HSEsol gives 1:2 ordered perovskite Ba3CoTa2O9 a calculated largest energy gap near the Fermi level of 3.054 eV, a calculated highest occupied to lowest unoccupied eigenvalue gap of 3.054 eV and a maximum atom-resolved spin moment of 2.712 μ_B.